DFT results

Cu$_3$Sn [Pm$\bar{3}$m, #221] by r2SCAN+D3(BJ) => N(E) within ~0.2 eV of E$_F$ 0.271 states/eV per atom, mean carrier speed at the Fermi energy 11.17 10⁵ m/s
SnSc$_2$Se$_4$ [R$\bar{3}$m, #166] by HSE06 => calculated band gap 1.24 eV
PtAu2Zn3 [P4/mmm] by PBEsol => lowest zone-center optical phonon frequency (negative if imaginary) 49.37 cm⁻¹
Ba$_3$HfTi$_2$O$_9$ [P$\bar{3}$m1, #164] by LDA+U => mean high-frequency relative permittivity 5.567, static refractive index n(0) averaged over directions 2.359, refractive index difference n$_e$ − n$_o$ -0.003
Ti$_2$W [P$\bar{3}$m1, #164] by r2SCAN => heat of formation 0.01 eV per atom
YZn$_2$Ga$_2$ [I4/mmm, #139], at 3 gigapascals by SevenNet-l3i5 (machine-learned potential) (remark: without LO-TO splitting) => highest-frequency Γ mode without LO–TO splitting 253 cm⁻¹
Hg$_2$SeTe [P3m1, #156] by r2SCAN => lattice parameter along the a axis 4.511 Å, c-axis length 14.77 Å, density 7.757 g/cm3, average nearest-neighbor distance 2.737 Å, smallest first-neighbour distance of selenium 2.675 Å, longest Se bond length in the first coordination shell 2.726 Å
RbAsCl$_3$F [P1, #1], -3% equibiaxial strain in (001) by HSE06 => calculated band gap 4.68 eV
CaScCu$_2$Al$_2$ [P$\bar{3}$m1, #164] by SevenNet-0 (machine-learned potential) (remark: without LO-TO splitting) => highest-frequency Γ mode without LO–TO splitting 299 cm⁻¹
Ti$_2$WSi$_6$ [C222, #21] by PBEsol (remark: without LO-TO splitting) => highest-frequency Γ mode without LO–TO splitting 420 cm⁻¹
NbTiN [P4/nmm, #129] by SevenNet-l3i5 (machine-learned potential) => mean atomic volume 13.2 Å³ per atom
MgLaScCd [F$\bar{4}$3m, #216], [100] axis strained uniaxially by +1% by SevenNet-0 (machine-learned potential) (remark: without LO-TO splitting) => highest-frequency Γ mode without LO–TO splitting 154 cm⁻¹